First-principles data

Within DFT-r2SCAN, IrSn on AlGaSb2(001) is found to have an interface energy per unit area of 0.49 J/m2. the CdSe (0001)–Tb interface was studied in DFT-r2SCAN, where its interface energy per unit area equals -3.08 J/m2. the GaN (000-1)–NbIr interface was studied in DFT-r2SCAN, where its interface energy per unit area equals 0.98 J/m2. the 6H-SiC (000-1)–YAu interface was studied in DFT-r2SCAN, where its interface energy per unit area equals 1.51 J/m2. the AlGaAs2 (001)–IrSn2 interface was studied in DFT-r2SCAN, where its interface energy per unit area equals 1.89 J/m2. the ZnS (001)–Y2In interface was studied in DFT-r2SCAN, where its interface energy per unit area equals -2.33 J/m2. Within DFT-r2SCAN, the AlP (001)–Hf2Cu interface is found to have an interface energy per unit area of 0.42 J/m2. Within DFT-r2SCAN, the AlN (10-10)–ScB2 interface is found to have an interface energy per unit area of 3.09 J/m2. the AlSb (001)–Nb3Au2 interface was studied in DFT-r2SCAN, where its interface energy per unit area equals 0.84 J/m2. Within DFT-r2SCAN, the GaN (000-1)–V2C interface is found to have an interface energy per unit area of 1.19 J/m2. the GaN (0001)–ZrIr3 interface was studied in DFT-r2SCAN, where its interface energy per unit area equals 1.52 J/m2. TiCr2 on ZnO(000-1) was studied in DFT-r2SCAN, where its interface energy per unit area equals -2.70 J/m2. Within DFT-r2SCAN, the ZnTe (001)–Zr2Pd interface is found to have an interface energy per unit area of 0.23 J/m2. Within DFT-r2SCAN, the c-BN (001)–Ir interface is found to have an interface energy per unit area of 4.41 J/m2. Within DFT-r2SCAN, the AlGaN2 (10-10)–Ni2P interface is found to have an interface energy per unit area of 1.52 J/m2. the AlGaSb2 (001)–Mg interface was studied in DFT-r2SCAN, where its interface energy per unit area equals 0.12 J/m2.